First-principles data

| crystal | theory | remark | result |
|---|---|---|---|
| Th$_{3}$N$_{4}$(0001) (R$\bar{3}$m) on top of CaAgP(0001) (P$\bar{6}$2m) | r²SCAN+rVV10 with HSE06 band edges | - | VBO (Th$_{3}$N$_{4}$ relative to CaAgP) -2.25 eV; CBO (Th$_{3}$N$_{4}$ relative to CaAgP) -0.15 eV |
| RhO$_{2}$/diamond(111) Schottky junction | r²SCAN | - | specific interface energy γ$_{i}$ 2.12 J/m^2 |
| BaI$_{2}$(100) (Pnma) covered by ScAs(100) (Fm$\bar{3}$m) | r²SCAN+rVV10 | - | shortest interatomic distance across the interface 3.07 Å; interfacial dipole -0.22 eV |
| F-43m BeTe(110) on I-42d CuAlSe2(110) | r²SCAN+rVV10 | this method missed its lab check | CBO (BeTe relative to CuAlSe$_{2}$) 0.70 eV |
| In$_{0.0625}$Al$_{0.6875}$Ga$_{0.25}$Sb/InAlSb (18.75% In) on InP$_{0.5625}$Sb$_{0.4375}$(001) | HSE06 with spin–orbit coupling | - | CBO (In$_{0.1875}$Al$_{0.8125}$Sb relative to In$_{0.0625}$Al$_{0.6875}$Ga$_{0.25}$Sb) 0.008 eV; VBO (In$_{0.0625}$Al$_{0.6875}$Ga$_{0.25}$Sb relative to In$_{0.1875}$Al$_{0.8125}$Sb) 0.036 eV; calculated bandgap of In$_{0.0625}$Al$_{0.6875}$Ga$_{0.25}$Sb 1.355 eV; calculated bandgap of In$_{0.1875}$Al$_{0.8125}$Sb 1.398 eV |
| Cr/O-terminated diamond(001) Schottky junction | r²SCAN | - | specific interface energy γ$_{i}$ -2.30 J/m^2 |
| Ta$_{2}$Co/c-BN(001) Schottky junction | r²SCAN with HSE06 band edges | this method failed its lab check | n-type barrier height 3.06 eV; p-type barrier height 2.72 eV |
| Mg0.0625Cd0.0625Zn0.875O/ZnO on ZnO(0001) | HSE06 with spin–orbit coupling | - | CBO (ZnO relative to Mg$_{0.0625}$Cd$_{0.0625}$Zn$_{0.875}$O) 0.064 eV; calculated bandgap of Mg$_{0.0625}$Cd$_{0.0625}$Zn$_{0.875}$O 2.428 eV; calculated bandgap of ZnO 2.472 eV |
| largely disordered AlNi on top of a-Al$_{2}$O$_{3}$, interfacial oxygen 4.5 nm⁻² | r²SCAN | a learned potential made the glass; this method failed its lab check | metal gate effective work function 4.169 eV |
| W3Ru on amorphous SiO2 | r²SCAN | a learned potential made the glass | metal gate effective work function 4.246 eV; separated-electrode WF 4.359 eV |
| 4H SiC(11$\bar{2}$0) covered by ScSi(111) (Cmcm) | r²SCAN+rVV10 | this method failed a lab check: work of separation | W$_{sep}$ 2.44 J/m^2 |
| LaGe/O-terminated diamond(110) Schottky junction | r²SCAN | - | specific interface energy γ$_{i}$ -5.48 J/m^2 |
| WS$_{2}$(0001) (P6$_{3}$/mmc) covered by Ag$_{2}$ZnSnS$_{4}$(001) (I$\bar{4}$2m) | r²SCAN+rVV10 | - | W$_{sep}$ 0.40 J/m^2; shortest interatomic distance across the interface 2.57 Å; interfacial dipole 0.48 eV |
| Ca$_{4}$As$_{2}$O(101) (I4/mmm) covered by CdS(10$\bar{1}$0) (P6$_{3}$mc) | r²SCAN+rVV10 | - | W$_{sep}$ 1.02 J/m^2; shortest interatomic distance across the interface 2.60 Å; interfacial dipole 2.36 eV |
| ScAuSn(110) (F$\bar{4}$3m) covered by Si$_{3}$N$_{4}$(10$\bar{1}$0) (P31c) | r²SCAN+rVV10 | - | W$_{sep}$ 1.96 J/m^2; shortest interatomic distance across the interface 2.00 Å; interfacial dipole -0.03 eV |
| LaInO$_{3}$(001) (Pnma) covered by ThP(100) (Fm$\bar{3}$m) | r²SCAN+rVV10 with HSE06 band edges | this method failed a lab check: a barrier's change between two metals on one substrate | n-type barrier height 0.88 eV; p-type barrier height 3.47 eV |